Within r²SCAN+U, Ni₂PuO₆ (Pnnm, no. 58) is found to have an unsigned on-site spin magnetic moment (Ni, w/ SOC) of 1.42 μ_B, an unsigned on-site spin magnetic moment (Pu, w/ SOC) of 1.33 μ_B, an unsigned on-site spin magnetic moment (O, w/ SOC) of 0.11 μ_B and a net spin magnetisation including spin-orbit coupling of 3.96 μB per formula unit.